Compound & Symmetry & System & expt. & Theory & Result \\
\hline
rhombohedral barium manganese oxide (Ba9Mn7O21) & #167 & - & - & r²SCAN & maximum atomic magnetic moment μ_max 4.09 Bohr magnetons; magnetization 0.00 T; E(lowest non-FM order) − E(FM) -98 meV per magnetic atom \\
zinc-blende GaSb & F-43m & - & band gap = 0.73 eV (zincblende, 300 K) & HSE & computed energy band gap 0.86 eV \\
trigonal magnesium vanadium oxide (Mg4VO5) & #164 & temperature: 300 & - & Boltzmann equation in PET-OMat, on a structure that the potential relaxed and DFT didn't & off-diagonal share of the lattice thermal conductivity at 300 K in an MLIP-based BTE calculation 3.40 %; four-phonon scattering fraction for heat-carrying phonons at 300 K (BTE, MLIP) 8.2 %; MFP below which phonons contribute 50% of κ_lat at 300 K (ML potential, BTE) 17.6 nm; 300 K lattice thermal conductivity (LTC) along a from the Peierls–Boltzmann equation using a machine-learned potential 20.86 W m⁻¹ K⁻¹; b-axis lattice thermal conductivity at 300 K (machine-learned interatomic potential, phonon BTE) 20.86 W m⁻¹ K⁻¹; lattice contribution to the c-axis thermal conductivity at 300 K from Boltzmann transport theory with a machine learning potential (MLP) 14.44 W m⁻¹ K⁻¹ \\
rhombohedral ordered ZnGa0.5Al0.5 & #160 & - & - & r2SCAN+rVV10 & E_coh per atom 2.47 eV/atom; density of states at the Fermi level 0.275 per eV per atom \\